DFT results

1. BeAg2SnTe4 (100) (space group I-42m, tetragonal), 12.1 Å film: PBEsol ionization potential 4.92 eV
2. ScTi3, (001)-oriented film, about 9 Å thick ({0001} on the underlying hexagonal axes), with Y for the outermost Sc: r2SCAN work function 3.61 eV
3. VMo2CrN4 (space group P-6m2): PBEsol elastic constant C33 857.3 GPa, elastic constant C44 263.6 GPa, Poisson's ratio (Hill average) 0.228, longitudinal speed of sound in a polycrystal 9.328 km/s, transverse speed of sound in a polycrystal 5.539 km/s, elastic Debye temperature 880.1 K
4. BaAl4O7 (space group C2/c), neutral Al vacancy (site 2 of 2), 48-atom cell: HSE06 computed widest gap near the Fermi level 3.079 eV, computed gap between filled and empty levels 1.910 eV, net spin moment of the cell 3 μB, largest spin moment on one atom 0.774 μB
5. SrZrN2 (space group Imma, orthorhombic): PBEsol energy of formation -1.22 eV per atom
6. ScAlGe (space group I4/mmm), (001) surface, 13.7 Å film: r²SCAN+rVV10 (remark: doubtful: it includes the strain energy of another functional's geometry) surface energy 1.12 J/m²
7. ZrIr2Zn (space group Fm-3m, cubic), Ru substituting for Ir, 1 in 16: LDA density of states within about 0.4 eV of the Fermi level 0.204 states/eV per atom
8. LaYGa2O6 (space group R32, rhombohedral): r2SCAN (remark: doubtful: the cell and its end members may not have kept one structure) energy of mixing from LaGaO3 and YGaO3 in the R-3c structure 12.51 meV/atom